Calculated properties

## Sc2OS2 (P4/nmm), +3.6% biaxial strain in the (001) plane, other dimensions held
DFT (PBEsol) results
electronic density of states near the Fermi level (within about 0.2 eV): 0.174 states/eV per atom
energy relative to the unstrained structure: 31.22 meV per atom
mean biaxial stress (tension positive): 7.634 GPa

## Sn2WMoSe8 (P3m1), on the lattice of Sn2WMoS8
rev-vdW-DF2 results
electronic density of states near the Fermi level (within about 0.4 eV): 0.357 states/eV per atom